formula & symmetry & system & method & remark & result & experiment \\
\hline
CsK2Sb & Fm-3m & - & GLLB-SC & - & calculated lowest direct band-gap energy E_dir 2.992 eV & band gap 1.0 eV (cubic, p-type photocathode) \\
Zn2GeSiN4 & I-4 & - & r2SCAN+D3(BJ)-ATM & - & formation energy from the elements -0.68 eV atom⁻¹ & - \\
cubic BaAg5 & F-43m, no. 216 & - & DFT-PBEsol & - & calculated energy band gap 0.00 eV & - \\
wurtzite-derived Mg2SbN3 & - & - & DFT-PBEsol & without LO-TO splitting & ω_max(Γ) 723 cm⁻¹ & - \\
rhombohedral GeCl3 & R-3, no. 148 & cell parameters taken from SiCl3 & r2SCAN+D3(BJ) & - & calculated lowest direct band-gap energy E_dir 3.988 eV & - \\
monoclinic Ba2LaTaO6 & C2/m, no. 12 & - & DFT (r2SCAN) & - & calculated energy band gap 4.13 eV & - \\
orthorhombic CaScZn4 & Pmmm, no. 47 & - & TM & - & calculated energy band gap 0.00 eV & - \\
tetragonal Sc3Ru2Au & P4/mmm, no. 123 & - & hybrid DFT (HSE06) & - & atomic volume 17.2 Å^3/atom & - \\
cubic Mg2SiS4 & Fd-3m, no. 227 & - & DFT-PBEsol & doubtful & static k value 11.6 & - \\
rhombohedral Hf2CrMn3 & R-3m, no. 166 & [1-100] axis strained uniaxially by -1.5% & DFT-PBEsol & - & atomic volume 13.7 Å^3/atom & - \\
InB3As4 & Cm & - & DFT-PBEsol & without LO-TO splitting & ω_max(Γ) 653 cm⁻¹ & - \\
tetragonal Al2CO & I-42d, no. 122 & - & SevenNet-0 (machine-learned potential) & - & single-crystal elastic constant C44 77.70 GPa; Hill-averaged Poisson ratio 0.335 & - \\
Pd7Al & Fm-3m & - & hybrid DFT (HSE06) & - & calculated energy band gap 0.00 eV & - \\
KNS3 & R3m & - & DFT (r2SCAN) & - & atomic volume 24.2 Å^3/atom & - \\
LiCdAlS3 & Cm & - & SevenNet-0 (machine-learned potential) & without LO-TO splitting & ω_max(Γ) 443 cm⁻¹ & - \\
tetragonal Cs2TeF4Br2 & I4/mmm, no. 139 & - & hybrid DFT (HSE06) & - & Voigt–Reuss–Hill shear modulus 3.35 GPa; Young's modulus E in the Hill approximation 9.13 GPa; single-crystal elastic constant C11 19.41 GPa; single-crystal elastic constant C12 6.65 GPa; single-crystal elastic constant C13 7.86 GPa; single-crystal elastic constant C33 17.08 GPa & - \\
trigonal ordered SnS1.5Te0.5 & P3m1, no. 156 & - & DFT (LDA) & - & atomic volume 23.7 Å^3/atom & - \\
rhombohedral LuHI & R-3m, no. 166 & - & HSE06+D3(BJ) & - & atomic volume 20.6 Å^3/atom & - \\
orthorhombic Y2Se3 & Fddd, no. 70 & - & rVV10 & - & calculated energy band gap 1.29 eV & - \\
rhombohedral SrCaPtAl & R3m, no. 160 & - & SevenNet-l3i5 (machine-learned potential) & - & Voigt–Reuss–Hill shear modulus 7.51 GPa; Young's modulus E in the Hill approximation 20.05 GPa; single-crystal elastic constant C11 46.98 GPa; single-crystal elastic constant C12 29.20 GPa; single-crystal elastic constant C13 9.27 GPa; single-crystal elastic constant C33 20.47 GPa & - \\
orthorhombic ordered BeSe0.25S0.75 & Amm2, no. 38 & - & PET-OMAD-S (machine-learned potential) & - & atomic volume 15.5 Å^3/atom & - \\
orthorhombic Ba2Bi2O7 & Imma, no. 74 & - & hybrid DFT (HSE06) & without LO-TO splitting & ω_max(Γ) 666 cm⁻¹ & - \\
hexagonal ZrMo2C & P6_3/mmc, no. 194 & - & PET-OMat-S (machine-learned potential) & - & formation energy from the elements -0.08 eV atom⁻¹ & - \\
TaZrVN3 & P3 & - & DFT-PBEsol & without LO-TO splitting & ω_max(Γ) 706 cm⁻¹ & - \\
rhombohedral Ca2PtB & R3m, no. 160 & - & hybrid DFT (HSE06) & doubtful & Fermi velocity averaged over the Fermi surface 4.461 10⁵ m/s & - \\
orthorhombic MgCuO2 & Cmme, no. 67 & [010] axis strained by +3%, remaining dimensions unchanged & hybrid DFT (HSE06) & - & softest optical mode frequency at q = 0 (negative if unstable) -274.1 cm⁻¹ & - \\
cubic Mn2CoGe & F-43m, no. 216 & [001] axis strained uniaxially by +0.75% & CHGNet 0.3.0 (machine-learned potential) & - & atomic volume 11.9 Å^3/atom & - \\
Zr4PtGa & I422 & - & DFT (r2SCAN) & - & atomic volume 20.3 Å^3/atom & - \\
trigonal InGeAlTe3 & P3m1, no. 156 & - & SevenNet-0 (machine-learned potential) & - & Voigt–Reuss–Hill shear modulus 16.71 GPa; Young's modulus E in the Hill approximation 42.63 GPa; single-crystal elastic constant C11 64.27 GPa; single-crystal elastic constant C12 20.31 GPa; single-crystal elastic constant C13 22.33 GPa; single-crystal elastic constant C33 36.37 GPa & - \\
rhombohedral Na2PbSnCl6 & R3, no. 146 & - & DFT-PBEsol & - & Debye temperature from elastic constants 145.0 K & - \\
Ti2NbN3 & Immm & - & rev-vdW-DF2 & - & atomic volume 10.0 Å^3/atom & - \\
BaRaSr4S6 & C2/m & - & hybrid DFT (HSE06) & - & calculated energy band gap 3.27 eV & - \\